DFT results

When AuICl4 (space group C2/m) is calculated with r2SCAN, the electric field gradient V_zz at the I site is 195.86 10²¹ V/m², the EFG asymmetry parameter η at I is 0.08 and the frequency of the upper ¹²⁷I NQR line is 976.4 MHz.

When CdI2-type MgI₂ (space group P3̄m1) is calculated with r2SCAN, the electric field gradient V_zz at the I site is -4.02 10²¹ V/m², the EFG asymmetry parameter η at I is 0.00 and the ¹²⁷I quadrupolar coupling constant C_Q is 66.80 MHz.

When mixed-valence perovskite CsAuI₃ is calculated with r2SCAN+rVV10, the electric field gradient V_zz at the I site is 81.88 10²¹ V/m², the EFG asymmetry parameter η at I is 0.06 and the frequency of the upper ¹²⁷I NQR line is 408.4 MHz.

When TeI (space group C2/m) is calculated with r2SCAN+D4, the electric field gradient V_zz at the I site is 116.34 10²¹ V/m², the EFG asymmetry parameter η at I is 0.10 and the frequency of the upper ¹²⁷I NQR line is 579.5 MHz.

When InI₂Cl (space group Cmcm) is calculated with r2SCAN+rVV10, the electric field gradient V_zz at the I site is 78.42 10²¹ V/m², the EFG asymmetry parameter η at I is 0.05 and the frequency of the upper ¹²⁷I NQR line is 391.2 MHz.

When AuI2Br (space group P41212) is calculated with r2SCAN+rVV10, the electric field gradient V_zz at the I site is 97.00 10²¹ V/m², the EFG asymmetry parameter η at I is 0.37 and the frequency of the upper ¹²⁷I NQR line is 472.1 MHz.